formula	symmetry	case	theory	remark	result
gas-phase ligand exchange Ru(Me-amd)2(CO)2 + AlCl3 → Ru(Me-amd)Cl(CO)2 + Al(Me-amd)Cl2	-	Me-amd: N,N'-dimethylacetamidinate	PW6B95-D3(BJ)//ωB97X-D3(BJ)	not checked against measurements	enthalpy of the singlet transition state for step 1 of 2 relative to the separated reactants at 298 K -144.3 kJ/mol
adsorbate-free Si(111) (2×2) surface with adatoms and rest atoms	-	C atom (in CH3In; bonded to 3 H and In) of reacted InMe3 (split into CH3In (on Si) and 2 × CH3 (on Si)), adsorbed at an areal density of 0.65/nm²	r²SCAN ΔSCF on r²SCAN+rVV10 geometries	its lab check passed, but had no case like this; the real surface's full reconstruction is left out; other products may be lower	EB(C 1s) (adsorbate-free surface E_vac = 0, calibrated to one experimental line) 288.12 eV
HfZrO4	No. 7	oxygen vacancy next to a tantalum-for-hafnium substitution, polar orthorhombic phase, Hf and Zr in alternate (001) planes, charge +3, on the O site with 2 Hf at 2.13 to 2.25 Å and 2 Zr at 2.13 to 2.26 Å, atom: O with 1 Ta at 1.90 Å, 1 Hf at 2.28 Å and 1 Zr at 2.28 Å, 1.9 Å from the defect	HSE06 ΔSCF on r²SCAN geometries	such values missed their lab check	O 1s BE shift referenced to the same crystallographic site in the pristine host 1.09 eV; O 1s binding energy minus its site-averaged value in the defect-free lattice 0.85 eV
bixbyite In2O3	Ia-3	Al on In's site next to Mo on In's site, charge +3, on the In site with 6 O at 2.18 Å and the In site with 6 O at 2.13 to 2.23 Å, atom: Mo with 6 O at 1.82 to 2.18 Å, part of the defect	PBEsol ΔSCF on r²SCAN geometries	such values missed their lab check, which had only other elements; less sure, as charge may have moved towards the hole	Mo 3d binding energy minus that of molybdenum substituting for indium in charge state +3 -0.08 eV
one Ag adatom at the triangular-microfaceted B step of the Ti(0001) surface	-	-	transition-state theory on RPBE with PBEsol's prefactor	the same calculation in r2SCAN+rVV10 missed its lab check on barriers; only a scale, as the barrier is under 3 kT	terrace site-to-site jump frequency per path at 25 °C 2.1e+11 s⁻¹; terrace site-to-site jump frequency per path at 100 °C 3.1e+11 s⁻¹; terrace site-to-site jump frequency per path at 250 °C 4.8e+11 s⁻¹; terrace site-to-site jump frequency per path at 400 °C 6.2e+11 s⁻¹
a shorted capacitor of polar (Pca21) ZrO2 (001) between W-ended WN(0001) electrodes	-	8 cation planes thick, NiAs-type WN strained to fit the film, abrupt single-domain model, polarization counted from cubic fluorite	spin-polarized r²SCAN+rVV10 on geometries relaxed without spin	the same calculation in r2SCAN+rVV10 missed its lab check; the electrode is strained by up to 6.8%; includes any change in the interface's bonding	change in electron Schottky barrier height on polarization reversal (P away from minus toward the electrode) -0.17 eV
α-Al2O3	-	germanium-for-aluminum substitution next to a calcium-for-aluminum substitution, most stable configuration of each charge state	HSE06 hybrid DFT	the supercell may bias an open shell's anisotropy; not checked against measurements	lowest principal value of the elastic dipole tensor for q = +2, EF = E_VBM (positive = expansive) 16.3 eV; middle eigenvalue of the elastic dipole tensor, charge state +2, EF at the valence band maximum (positive for lattice expansion) 21.5 eV; P_max(q = +2, EF = E_VBM), largest eigenvalue of the elastic dipole tensor (positive = expansion) 34.1 eV
hexagonal BN	-	boron vacancy next to a nitrogen-on-boron antisite, at the measured lattice, charge 0, spin 1/2, about Cs symmetry, nucleus: B with 3 N at 1.38 to 1.55 Å, 3.7 Å from the atom with the most spin	PBEsol on HSE06 geometries	-	isotropic hyperfine parameter a for ¹¹B 6.57 MHz; A_dip(¹¹B) (A∥ = A_iso + 2A_dip) 5.32 MHz; e²qQ/h for ¹¹B 2.68 MHz; integrated spin magnetization in the atom's Voronoi volume 0.015 electrons
α-quartz SiO2	No. 154	zirconium-for-silicon substitution next to a carbon-for-oxygen substitution, charge +1, spin 1/2, about C1 symmetry, nucleus: Zr with 5 O at 1.89 to 2.58 Å and 1 C at 2.13 Å, part of the defect, 2.13 Å from the atom with the most spin	HSE06 hybrid DFT	a lower, rearranged state exists	⁹¹Zr quadrupole coupling constant CQ 24.3 MHz; asymmetry of the EFG tensor 0.57; integrated spin magnetization in the atom's Voronoi volume 0.072 electrons; net s-electron spin within the atom's projector augmented-wave sphere 0.001 electrons; p-orbital spin population in the atom's PAW sphere 0.002 electrons; Nd↑ − Nd↓ in the atom's PAW sphere 0.040 electrons
(100) germanium with a 2×1 dimer reconstruction and every dimer atom singly H-terminated	-	etch step (*Ge)2(*GeH)GeH + NF2(g) → (*Ge)2(*GeH)Ge• + NHF2(g) (NF2• taking H), supercell cross-section 1.28 nm²	r²SCAN+rVV10	its k-points omit Γ, so the gap may be too wide	lowest unoccupied energy level of the slab relative to vacuum after the reaction step and removal of any gaseous product -4.18 eV
the reaction ZnCl2* → ZnCl* + Cl* on W(110)	-	-	harmonic transition-state theory on RPBE//rev-vdW-DF2	no saddle was found on the path	log10 of the fraction of gas-phase collisions with the surface that lead to reaction at 300 °C 0.0
F-43m InAs containing 5.6×10²⁰ cm⁻³ of Zr_In defects (3.12% of In sites)	-	periodic array of neutral dopants, at the undoped r2SCAN+rVV10 lattice, site symmetry 222, no spin-orbit coupling	TASK on r²SCAN geometries	not checked against measurements; another form is close in energy, and other methods may prefer it; dopant states pin the Fermi level, so the carrier count is an estimate	proportion of the CBM wavefunction residing on Zr 0.4 %; spin splitting at the bottom of the conduction band (E_minority − E_majority) 0.018 eV
diamond (C)	-	substitutional beryllium next to substitutional aluminum, most stable configuration of each charge state	r2SCAN meta-GGA	-	Ω_rel at q = 0 9.7 Å^3; lowest (most negative or least positive) strain derivative of the formation energy among defect orientations, (001) biaxial tension, q = 0 -530 meV/%; largest (most positive or least negative) strain derivative of the formation energy among defect orientations, (001) biaxial tension, q = 0 -463 meV/%; minimum ∂E_form/∂ε over orientations, uniaxial tension along [110] with lateral relaxation, charge state 0 -380 meV/%; strain sensitivity of the defect formation energy under [110] uniaxial tensile stress, signed maximum over orientations (q = 0) -143 meV/%
grain boundary diffusion of B along the Σ5 (210)[001] symmetric tilt grain boundary in fcc Ir	-	-	DFT (PBEsol)	the same calculation in r2SCAN missed its lab check	energy difference between substitutional B and the most stable state of B there 1.14 eV; relative energy of interstitial B, referenced to the most stable B state there 0.00 eV
wurtzite AlN	No. 186	zirconium-for-aluminum substitution next to a carbon-for-nitrogen substitution, charge +1, spin 1/2, about C3v symmetry, nucleus: Al with 4 N at 1.88 to 1.96 Å, 7.04 Å from the atom with the most spin	r²SCAN on HSE06 geometries	-	quadrupole coupling constant CQ(²⁷Al) 5.31 MHz; integrated spin magnetization in the atom's Voronoi volume 0.002 electrons
pseudomorphic Pd_2ML/Cu(100) surface	-	-	r²SCAN+rVV10	the added element's arrangement is assumed	first moment of the d-projected DOS of top-layer Pd, relative to the Fermi level -2.06 eV